DFT results

Task: estimate the r²SCAN result for Ta₄ErC₅ (space group R3̄m) (remark: 4f levels left out).
Answer: computed VBM–CBM gap 0.00 eV

Q: What does HSE06 give for K₃SbO₃ (space group R3m)?
A: The computed VBM–CBM gap is 2.41 eV.